First-principles data

Within r2SCAN on HSE06 geometries, a defect pair of a N atom occupying an O lattice site and a Zr atom occupying an Al lattice site (N_O–Zr_Al) in corundum (aluminium oxide) (charge +1, spin 1/2, about C1 symmetry, nucleus: Al with 5 O at 1.86 to 2.00 Å and 1 N at 1.91 Å, 1.91 Å from the atom with the most spin) is found to have an e²qQ/h of ²⁷Al of -5.10 MHz and a Voronoi atomic spin population ρ of -0.001 electrons. oxygen vacancy near the interface of (0001)-oriented GaN with Al2SiO5 (3.3 Å into a-Al2SiO5 from interface 1, Ga-face GaN(0001)/a-Al2SiO5, site bonded to 2 Al and 1 Si) was studied in HISS (remark: one site in one model; a metastable level in HSE06; the same calculation in HSE06 missed its lab check), where its (+1/0) charge transition level above the VBM of GaN equals 2.15 eV. the homogeneous gas-phase abstraction Rh(η5-C5H4Et)(CO)2 + NH2 → Rh(cyclo[C(CHCH3)CHCHCHCH])(CO)2 + NH3 was studied in ωB97M-V//ωB97X-D3(BJ) (remark: this method missed its lab check on activation energies), where its activation enthalpy at 298 K relative to the separated reactants on the doublet surface equals 21.9 kJ/mol. Within HSE06-D3(BJ)//r2SCAN+rVV10, the reaction Zr* + 4 F* + 2 C2H6(g) → Zr vacancy + ZrF2(C2H5)2(g) + 2 HF(g) at a top Zr atom (originally bonded to 6 F; already out on the surface, 6.4 Å from its lattice site) on fluorinated (-111) facet of m-ZrO2 carrying 18.0 F per square nanometre (on a reconstructed surface, cell area 1.33 nm²) (remark: r2SCAN+rVV10 missed its lab check on which materials etch; the surface has many rebuilt forms, and lower ones may exist; the surface is metastable, as it has a lower form) is found to have an overall energy of reaction per atom etched of 7.25 eV. Within r2SCAN with HSE06 band edges, interstitial Fe in B-Nb2O5 in C2/c (remark: a lower state may be missing; such peaks were too low in GaN) is found to have a peak photon energy emitted if hole capture by the +2 charge state is radiative of 1.68 eV. The reaction Mg-O + NH3 → Mg-NH2 + H-O of one molecule with one Mg-O bond in CaMgSi2O6 glass (at one 2.1 Å bond picked for a low transition state, with the attacked Mg bonded to 5 O, and the leaving O to 1 Si, 2 Mg and 1 Ca at angles of 94°, 96° and 163° to the bond) was studied in PBE0-D3(BJ) on r2SCAN+rVV10 geometries (remark: not checked against measurements; a learned potential made the glass; other bonds change too; the search is unsure in glasses with a metal), where its energy of the pre-reaction complex relative to the gas-phase molecule and the bare glass equals -0.53 eV. Interstitial H (charge +1; 7.8 Å into the Si from the Si/SiO2 interface at the channel's lower face; nearest its centre are H at 0.0 Å, Si at 1.6 Å and Si at 1.6 Å) in a stack of ZrO2/SiO2 (IL)/Si(001) was studied in PBEsol on HSE06 geometries (remark: atoms' shifts narrowly missed their lab check; one small model of the interface), where its change in initial-state Si 2p binding energy caused by the defect at one atom 4.1 Å from its centre equals 0.26 eV. Within r2SCAN, Rh in Fm-3m (in compression along [110], other stresses relaxed) is found to have a change in volume when compressed to 0.8% strain of -0.4 %, a change in volume when compressed to 2% strain of -1.0 %, a change in volume when compressed to 4% strain of -2.1 %, a change in volume when compressed to 6% strain of -3.1 %, a change in volume when compressed to 8% strain of -4.0 % and a change in volume when compressed to 10% strain of -4.8 %. Within r2SCAN+rVV10 with PBEsol's Born charges and ε∞, Ba-doped SrTiO3 perovskite (4 Ba replacing Sr per 8 f.u.) (one quasi-random cell, (111) film at 0% biaxial strain, space group Cc, pseudocubic axes a ≤ b ≤ c, single domain at 0 K and fixed strain) (remark: this method missed its lab check; for one orientation of the dopants; the cell is polar, so this may be a frozen ferroelectric's response; omits the quantum motion that keeps real SrTiO3 non-polar) is found to have a mean static relative permittivity of 110, an out-of-plane ε(0) of 128, a total (electronic + ionic) dielectric constant along a of 124, a static ε_r along b of 103 and a static dielectric tensor component ε_cc of 103. Si–N bond cleavage in the silicon nitride cluster model Si(NH2)(OH)2-NHSiH3 by HF with H3PO4 in aqueous solution (with 3 extra water molecules treated explicitly, 1 mol L⁻¹ preassembled etchant, via an associative pathway) was studied in LC-ωPBE-D3(BJ)/SMD//B3LYP-D4 (remark: this method missed its lab check), where its ΔG(separated reactants → adduct IM3) at 25 °C equals -74.5 kJ/mol, its free energy of TS4 (3 hydrogen transfers) relative to the isolated reactants at 25 °C equals -26.0 kJ/mol, its ΔG of adduct intermediate IM4 with respect to the separate reactants at 25 °C equals -23.7 kJ/mol, its free energy of TS5 (Si-O bond breaking) at 25 °C with respect to the separated reactants equals -13.2 kJ/mol, its relative Gibbs energy of intermediate 5 (adduct, 25 °C, separated reactants = 0) equals -59.9 kJ/mol and its Gibbs free energy change from the separated reactants to the product complex at 25 °C equals -88.1 kJ/mol. Within LAK on r2SCAN geometries, an O atom (bonded to 1 Ga and 2 Zn; to 1 Ga and 3 Zn without the defect; 2.82 Å from the defect) at an O vacancy holding two H (charge +2; as one H on metal and a hydroxyl; the missing O was bonded to 2 Ga and 1 Zn; nearest metals Zn at 1.7 Å, Ga at 1.8 Å, Ga at 3.1 Å, Ga at 3.3 Å and Ga at 3.3 Å) in a-GaZnO (Ga:Zn = 2:1) (remark: such values missed their lab check; a learned potential made the glass; includes a lasting rearrangement of the glass) is found to have a ¹⁷O C_Q of 4.25 MHz. Within r2SCAN ΔSCF on r2SCAN+rVV10 geometries, a Cl atom (in ClH2Si; bonded to Si) of reacted SiH2Cl2 (split into ClH2Si (on As) and Cl (on Ga)) on bare (110) face of In0.5Ga0.5As (adsorbed at a surface density of 0.69 × 10¹⁴ per cm²) (remark: its lab check passed, but had no case like this; the alloy is an ordered stand-in; other products may be lower) is found to have a Cl 2p3/2 core-level binding energy (CLBE, from the surface's pre-adsorption vacuum level, aligned to one measured peak) of 204.87 eV. Within LAK on r2SCAN geometries, a Ga atom (bonded to 4 O; 2.75 Å from the defect) at an O vacancy with one H 2.2 Å away (charge -1; as H on metal; the missing O was bonded to 1 In, 1 Ga and 2 Zn; the metals nearest to the vacant site are Ga at 1.7 Å, Zn at 1.8 Å, Zn at 2.3 Å, In at 2.4 Å and Zn at 2.9 Å) in amorphous InGaZnO4 quenched at 3 K/ps (remark: such values missed their lab check; a learned potential made the glass; metals trap two of the electrons, and in HSE06 such forms are almost never as stable as charge +1) is found to have a gallium-71 quadrupolar coupling C_Q of -8.4 MHz. Within r2SCAN on r2SCAN+rVV10 geometries, a Si atom (in Cl3Si; bonded to 3 Cl, and to O of the surface) of reacted SiCl4 (split into Cl3Si (on O) and CH3Cl (with CH3 from the slab, with no bond to the surface)) on SiO2(101) (α-cristobalite, 4.9 OCH3 nm⁻²) (adsorbed at a surface density of 0.61 × 10¹⁴ per cm²) (remark: other products may be lower) is found to have a Bader effective charge of silicon in the ground state of 3.01 e, a final-state partial charge on Si from Bader analysis, including the charge of the core hole of 2.68 e and a core-hole-induced increase in the adsorbate's Bader electron count (overestimates CT) of 0.22. the reaction Cu(CH3N(CH3)CH2C(CH3)O)* → Cu* + CH3N(CH3)CH2C(CH3)O* on Al/Cu-terminated η2-CuAl(001) (axes b < c < a) was studied in harmonic transition-state theory on r2SCAN+rVV10//rev-vdW-DF2 (remark: the same calculation in rev-vdW-DF2 missed its lab check on barriers; the saddle has no imaginary mode on a rigid slab), where its log10 of the forward rate constant in s⁻¹ at 200 °C equals 4.6, its log10 of the forward rate constant in s⁻¹ at 300 °C equals 6.0, its log10 of the forward rate constant in s⁻¹ at 400 °C equals 7.0 and its log₁₀(k_−1/s⁻¹), reverse step, per site with θ = 1 for each reacting adsorbate, T = 300 °C equals 7.1. Within r2SCAN on HSE06 geometries, a defect pair of a Be atom occupying a Ga lattice site and a Fe atom occupying a Ga lattice site (Be_Ga–Fe_Ga) in β-gallia in C2/m (charge -1, spin 5/2, on the Ga site with 4 O at a mean 1.84 Å and the Ga site with 6 O at a mean 2.00 Å, about C1 symmetry, nucleus: Ga with 6 O at 1.92 to 2.18 Å, 2.94 Å from the atom with the most spin) (remark: the isotropic part lacks core polarization; in a test radical the isotropic part was over 25% off the all-electron value) is found to have a Fermi contact term for ⁶⁹Ga of 6.66 MHz and a dipolar hyperfine coupling T(⁶⁹Ga) (A∥ = A_iso + 2T) of 0.76 MHz.